Calculated properties

Within LDA, monoclinic Mg2PbZnS4 (space group Pm, monoclinic) (remark: doubtful) is found to have a hole mass (harmonic mean over directions) of 0.552 m_e.

Within GFN1-xTB (tight binding), monoclinic AlB3N4 (space group Cm, monoclinic) (remark: doubtful: it relaxed to a cell whose proportions differ from the given one's by over 8%) is found to have a volume of 9.4 Å³/atom.